First-principles data

Q: What does r²SCAN ΔSCF on r²SCAN+rVV10 geometries give for a C atom (in C4H10AlO; bonded to H, O and 2 C) of reacted AlMe2(OiPr) (split into C4H10AlO (on Ru) and CH3 (on Ru)) on pristine Ru(0001) (surface concentration Γ = 0.99 nm⁻²) (remark: its lab check passed, but had no case like this; other products may be lower)?
A: The core-level C 1s binding energy (from the Fermi level, calibrated to one measured line) is 285.97 eV.

Task: estimate the transition-state theory on optB88-vdW//r²SCAN+rVV10 result for the reaction MoO2Cl2 → MoO2Cl* + Cl* at a full inhibitor layer of acetic acid (bound by AcOH + OH* → C2H3O2* + H2O; 5.7 per nm²) on OH-terminated wz-CoO(0001), 5.7 bridge-bonded OH per nm², a model for cobalt's native oxide (surface cell area 1.40 nm², p = 10 Pa) (remark: not checked against measurements; from a constrained structure, not a true saddle; its electronic state is in doubt; this method nearly closes the oxide's gap; with estimated vibrations).
Answer: log10 of the rate constant of the reaction from the adsorbed state in s⁻¹ (400 °C) 1.4

Q: What does RPBE//r²SCAN+rVV10 give for the reaction HF(g) → HF(surface, split or whole) on originally adsorbate-free amorphous InGaZnO4 following an uptake of 0.9 HF per nm² (1.16 nm² surface cell) (remark: not checked against measurements; one patch of a glass that a learned potential made)?
A: The mean reaction energy (from zero up to this coverage) is -0.96 eV.

Q: What does PBEsol (partly with r²SCAN force constants) + T-matrix and Boltzmann transport give for a F(i) center in α-alumina (q = -1, defect density 1×10²⁰ cm⁻³, RTA at 300 K, without phonon-carrier scattering) (remark: the same calculation in r2SCAN missed its lab check on dopants that give free carriers; the defect's scattering is probably a little low)?
A: The phonon frequency (below which 50% of the heat is carried) is 4.2 THz and the phonon mean free path (below which 50% of the heat is carried) is 57 nm.

Q: What does r²SCAN+rVV10 give for the etch reaction ZrF4(s) + 4 HCl(g) → ZrCl4(g) + 4 HF(g) of crystalline ZrF4 (space group C2/c)?
A: The overall reaction energy per atom removed is 3.38 eV.

Q: What does PBEsol on HSE06 geometries give for Ti on Si's site next to a vacancy of Si in 4H-SiC (space group P63mc) (4H polytype, charge -3, spin 1/2, on the hexagonal site of Si and the quasi-cubic site of Si, about C1 symmetry, nucleus: Si with 4 C at 1.83 to 1.91 Å, 1.83 Å from the atom with the most spin, the higher in isotropic coupling's size of 2 such) (remark: the isotropic part lacks core polarization)?
A: The isotropic ²⁹Si hyperfine coupling a is 22.5 MHz and the axial ²⁹Si hyperfine coupling b (A∥ = a + 2b) is 0.42 MHz.

Task: estimate the r²SCAN+rVV10 result for SiH3(NSi2H6) adsorbed on amorphous SiO2 with 4.1 OH per nm² (1.45 nm² cell) (remark: not checked against measurements; one patch of a glass that a learned potential made; the slab has a lower form).
Answer: molecular adsorption energy (negative if bound) -0.69 eV

Task: estimate the r²SCAN+rVV10 result for an unsupported 8-cation-layer slab model of the (110) surface of cubic fluorite CeO2 (Fm-3m) (H2O uptake: 2 per 42 Å² per face) (remark: not checked against measurements).
Answer: mean cation Bader charge in cation layer 1 (counted from the surface, mean of both faces) 2.39 e, mean cation Bader charge in cation layer 2 (counted from the surface, mean of both faces) 2.39 e, mean cation Bader charge in cation layer 3 (counted from the surface, mean of both faces) 2.39 e and mean cation Bader charge in cation layer 4 (counted from the surface, mean of both faces) 2.38 e

Q: What does r²SCAN+rVV10 give for the reaction SiCl2(g) → SiCl2* (addition to dangling bonds; the Si atom bridges the two sites) at neighbouring atoms of two dimers in one row (bare Ge and bare Ge) on unpassivated, adsorbate-free Si(001) surface, 2×1 (2.36 nm² surface cell) (remark: this method missed its lab check on barriers; a state with two lone dangling bonds may have a lower, spin-polarized form; no saddle was found)?
A: The activation barrier (from the start of the path) is 0.00 eV.

Task: estimate the r²SCAN+rVV10 result for the band of the rock of CH3 bonded to C (the highest in wavenumber of 3 such; one mode per cell) at the reacting site after the step AsH2C(CH3)3(g) → AsHC(CH3)3* + H* (at two bonded surface atoms (bare Al and bare As)) on clean AlAs(110) (cell area 1.4 nm²) (remark: not checked against measurements; the product may have lower forms).
Answer: infrared intensity (per cell, field normal to the surface) 18 km/mol

Q: What does r²SCAN-D4//PBE0-D3(BJ) give for the gas-phase reaction SeH(OEt) → Se + EtOH (remark: not checked against measurements; the products need a change of spin)?
A: The activation enthalpy at 298 K (one step) is 157.1 kJ/mol.

Q: What does ωB97M-V//ωB97X-D3(BJ) give for anion dissociation (RuBr2(CO)2⁻ → RuBr(CO)2 + Br⁻, gas phase) (remark: not checked against measurements)?
A: The dissociation energy at 0 K is 2.34 eV.